Calculated properties

| Crystal | Space group | Theory | Remark | Computed optical gap E<sub>opt</sub> from G_0W_0 plus the Bethe-Salpeter equation [eV] |
|---|---|---|---|---|
| SrNaP | P-62m | G0W0 with the Wannier-Mott model (from r²SCAN) | with the binding by the Wannier-Mott model | 2.49 |
| TaHg<sub>2</sub>OF<sub>5</sub> | P1 | G0W0 with the Bethe-Salpeter equation (from r²SCAN) | estimated for the indirect exciton, with the direct one at 4.77 eV | 4.62 |
| CaMg2P2 | P-3m1 | G0W0 with the Bethe-Salpeter equation (from r²SCAN) | estimated for the indirect exciton, with the direct one at 3.39 eV | 2.41 |
| ThLi<sub>2</sub>N<sub>2</sub> | P-3m1 | G0W0 with the Bethe-Salpeter equation (from r²SCAN) | estimated for the indirect exciton, with the direct one at 3.46 eV | 3.19 |